{"compound": "clean Ag(111) surface after uptake of 6.9 N atoms/nm²", "system": "0.86 nm^2 surface supercell", "method": "rev-vdW-DF2//r2SCAN+rVV10", "remark": "a rebuilt layer, which a real surface needn't reach; r2SCAN+rVV10 missed its lab check on level shifts", "work function [eV]": 6.12, "change in work function from the unmodified surface [eV]": 1.38}
{"compound": "CH3CH(CH2)CH3 adlayer on Al-terminated D0_23 ZrAl3(110)", "system": "cell cross-section 1.47 nm^2", "method": "rev-vdW-DF2", "work function (0.7 per nm²) [eV]": 4.14, "mean Bader charge per adsorbate (0.7 per nm²) [e]": -0.75, "work function (1.4 per nm²) [eV]": 4.23, "mean Bader charge per adsorbate (1.4 per nm²) [e]": -0.72, "work function (2.0 per nm²) [eV]": 4.11, "mean Bader charge per adsorbate (2.0 per nm²) [e]": -0.73}